Co4Ta2Si3Ge (Amm2) by r2SCAN+rVV10 => electronic density of states near the Fermi level (within about 0.2 eV) 0.436 states/eV per atom
Sc2TaNbN4O2 (Pm) by HSE06 hybrid DFT => average nearest-neighbor distance at the 8-coordinate Sc site 2.417 Å
BaISbSr (R3m, No. 160) by HSE06 hybrid DFT => C33 29.35 GPa, C44 11.90 GPa, Poisson's ratio (Hill) 0.262, speed of sound (longitudinal, polycrystalline) 2.891 km/s, aggregate shear-wave velocity VS 1.641 km/s, elastic Debye temperature θD 154.6 K
Au3VS3Te (R3m) by DFT (PBEsol) => E_form -0.26 eV per atom
Pt6InAl (P4/mmm) by WC => V/N 15.3 Å³/atom
BaPb4Se5 (Immm, No. 71) by DFT-LDA => calculated energy band gap 0.91 eV
H8SrY2 (P4/mmm, No. 123) by DFT (PBEsol) => E_form -0.41 eV per atom
PS2 (C2, No. 5) by PET-MAD-S 1.6+D3(BJ) (machine-learned potential) => E_form -0.20 eV per atom
HfS3Se5Sn3 (P3m1, No. 156), (0001)-plane biaxial strain: +2% by HSE06+BSE => median ħω of optical transitions 4.367 eV
AgAu2Pd4 (C2, No. 5), C2 atomic arrangement by EAM (force field) => V/N 15.6 Å³/atom
GeSSeSn (P2/m, No. 10) by r2SCAN meta-GGA => a 6.989 Å, b-axis length 4.035 Å, length of lattice vector c 7.019 Å, theoretical density 5.377 g/cm³, ⟨dNN⟩ 2.824 Å, conventional unit cell angle β 109.3 deg
Al2Mn3PdZr2 (P3m1, No. 156), (10-10)-plane biaxial strain: -0.8% by DFT (PBEsol) => V/N 15.9 Å³/atom